Calculated properties

1. ZrTi3O8 (Cmmm), -1.6% biaxial strain in the (010) plane: vdW-DF (remark: doubtful) effective mass of electrons 1.02 mₑ
2. Ba2SrTi3O9 (Cm), +0.5% isotropic strain within the (001) plane: PBE+U (remark: doubtful) effective mass of electrons 0.70 mₑ
3. Y3In5N8 (Cmm2): rVV10 effective mass of electrons 0.18 mₑ
4. Cu2PbO2 (C2/c), -0.75% isotropic strain within the (010) plane: LDA effective mass of electrons 0.38 mₑ
5. corundum-type In2O3 (R-3c): PBEsol effective mass of electrons 0.13 mₑ; vs lab value: In2O3 (Ia-3): electron mass = 0.3 m_e (crystalline)
6. PbGe2SiO8 (Cmm2): r2SCAN effective mass of electrons 0.22 mₑ
7. Zn3HgTe4 (P6_3mc): LDA effective mass of electrons 0.06 mₑ
8. LiGaMo2O8 (P-1), -2.4% biaxial strain in the (010) plane: r2SCAN+SOC effective mass of electrons 4.82 mₑ
9. PtPdSe2S2 (P2_1/c), -0.8% isotropic strain within the (001) plane: PBEsol (remark: doubtful: the k-points may have missed a band edge, or a crossing of bands) effective mass of electrons 0.60 mₑ
10. Ag6SiMoO8 (R3): PBE effective mass of electrons 0.59 mₑ
11. BaFe2HfO6 (R3), -3.6% isotropic strain within the (0001) plane: PBEsol (remark: doubtful) effective mass of electrons 5.19 mₑ
12. SnSSe, sheet, -0.8% biaxial strain in its plane: r2SCAN+rVV10 (remark: doubtful: the differences between the cells may be largely numerical noise or rounding) effective mass of electrons 0.33 mₑ
13. B2AlAs3 (Imm2): r2SCAN effective mass of electrons 0.35 mₑ
14. MgCdZn2O4 (Cm), -2% isotropic strain within the (001) plane: PBE effective mass of electrons 0.17 mₑ
15. GaAl3N4 (P-43m), +0.8% isotropic strain within the (001) plane: PBE+D3 effective mass of electrons 0.44 mₑ
16. aphthitalite (K3NaS2O8), P = 5 GPa: GLLB-SC effective mass of electrons 0.57 mₑ
17. BiAsO4 (I41/a), +2% biaxial strain in the (001) plane: AM05 effective mass of electrons 0.54 mₑ
18. PbCaZr2O6 (P4/mmm): PBEsol (remark: doubtful) effective mass of electrons 0.69 mₑ
19. InGaN2 (P3m1): WC effective mass of electrons 0.05 mₑ
20. cubic CaSnO3: GLLB-SC effective mass of electrons 0.26 mₑ
21. SrF2 (Pnma): PBEsol effective mass of electrons 0.48 mₑ
22. SnPtS2Se2, sheet, +1.6% biaxial strain in its plane: PW91 effective mass of electrons 0.55 mₑ
23. MnSe2O6 (P2_1/c), +3% strain along [001], no Poisson relaxation: PBEsol effective mass of electrons 1.67 mₑ
24. AuCuHgI4 (P222): optB88-vdW+U effective mass of electrons 0.15 mₑ
25. InAl5N6 (Cm), -1.2% isotropic strain within the (100) plane: vdW-DF-cx effective mass of electrons 0.33 mₑ
26. hexagonal CsMgCl3 (P6_3/mmc), uniaxial [0001] strain of +0.75%: r2SCAN+rVV10 effective mass of electrons 0.37 mₑ
27. BaSrTi2O6 (Amm2), under biaxial strain of +1% in the (010) plane, other dimensions fixed: PBEsol effective mass of electrons 0.68 mₑ
28. MgGeO2 (P4mm): rev-vdW-DF2 effective mass of electrons 0.73 mₑ
29. Li16Ta2N8O (R-3), +1.5% isotropic strain within the (0001) plane: PBE effective mass of electrons 0.80 mₑ
30. Pd3Nb2Se8 (Pbam), -3.6% uniaxial strain along [100], other dimensions held: PBEsol effective mass of electrons 0.51 mₑ
31. Tl2ZnTiS4 (C2/m): GLLB-SC (remark: doubtful) effective mass of electrons 0.85 mₑ
32. GaAl2B3N6 (Cm), +0.75% uniaxial strain along [010]: vdW-DF-C09 effective mass of electrons 0.55 mₑ